Formula	Case	Functional	H–H distance (bond formed in the reaction) [Å]	MBO(H–H) for the bond made in the reaction
reactant complex of the gas-phase protolysis MoH2Cp2 + CH3CH2OH → MoH(CH3CH2O)Cp2 + H2	singlet	ωB97X-D3(BJ)	1.91	0.04
reactant complex of the gas-phase protolysis SiH3N(CH3)2 + CH3C(O)OH → SiH2(N(CH3)2)(OC(CH3)(O)) + H2	singlet	ωB97X-D3(BJ)	3.12	0.00